[PBE] (100)-oriented orthorhombic Ru2PAs surface (space group Pmn21, #31), 8.0 Å thick film: average DOS within approximately ±0.2 eV of the Fermi level = 0.642 states/eV per atom
[PET-MAD-S 1.6+D3(BJ) (machine-learned potential)] rhombohedral InGa2Al2As5 (space group R3m, #160): lowest optical-branch frequency at the BZ center (negative for an imaginary mode) = 39.63 cm⁻¹
[WC] (110)-oriented tetragonal MoGeSi surface (space group I4mm, #107), 4.6 Å thick film (remark: doubtful: it includes the strain energy of another functional's geometry): surface energy per unit area = 2.05 J/m²
[LDA] monoclinic Ti2Sn2S7Te (space group Pm, #6), neutral vacant S site (site 7 of 7), 24-site supercell (remark: doubtful): average DOS within approximately ±0.4 eV of the Fermi level = 0.207 states/eV per atom
[PBE+D3(BJ)] trigonal InAlPAs (space group P3m1, #156) (remark: doubtful: it includes the strain energy of another functional's geometry): ΔHf = -0.31 eV per atom
[PBEsol] Pb4SnSe5 (space group C2/m), neutral Se vacancy (site 1 of 3), 30-atom cell: average outward breathing displacement of the defect's nearest neighbours = -0.083 Å, max. displacement of host atoms = 0.152 Å
[PET-OMat-S (machine-learned potential)] orthorhombic YNi2Pt3 (space group Cmmm, #65): average volume per atom = 16.4 Å³ per atom
[SevenNet-0 (machine-learned potential)] Al, neutral interstitial N, 27-atom simulation cell, with respect to the elemental phases: formation enthalpy = -0.68 eV